{"compound": "NbOIBr", "space_group": "P1", "method": "DFT-LDA", "remark": "doubtful", "excess enthalpy over a mechanical mixture of C2 NbOBr2 and C2 NbOI2 [meV/atom]": 4.456}